Calculated properties

formula	space group	method	result
Cs3NaU3S8	R-3m	r²SCAN+rVV10	minimum U–S interatomic distance 2.69 Å; minimum Na–S interatomic distance 2.89 Å; minimum Cs–S interatomic distance 3.46 Å
Zr₄AuGa₃	Pmm2	r2SCAN meta-GGA	real relative permittivity (n² − k²) at 633 nm -0.13; ε″(633 nm) 13
K₂YBiTe₄	P2/m	r²SCAN+rVV10	occupation n_3p per K atom 6.0; occupied K 3p band centre relative to the VBM -13.56 eV; occupation n_4d per Y atom 1.8; occupation n_6s per Bi atom 2.0; occupied Bi 6s band centre relative to the VBM -10.18 eV; occupation n_6p per Bi atom 2.5
Nb₂Pd₉In	P4/mmm	r2SCAN meta-GGA	minimum Nb–Pd interatomic distance 2.71 Å; shortest Pd–Pd bond length 2.76 Å; minimum Pd–In interatomic distance 2.79 Å